Formula & Symmetry & System & Theory & Result \\
\hline
Ba₃Ca₄Pt & R-3m, no. 166 & wavelength: 800, thickness: 10 & DFT (PBEsol) & C*_ab 5; solar absorptivity of a planar surface 37 %; visible light transmission (VLT) at 10 nm film thickness 44 %; photon-energy span of the hyperbolic band 0.00 eV; polarization-dependent reflectance difference (800 nm) 4 points \\
Li₂RhCu & P-6m2, no. 187 & wavelength: 633, thickness: 10 & r2SCAN meta-GGA & C*_ab 3; solar absorptivity of a planar surface 31 %; visible light transmission (VLT) at 10 nm film thickness 29 %; photon-energy span of the hyperbolic band 0.85 eV; polarization-dependent reflectance difference (633 nm) 27 points \\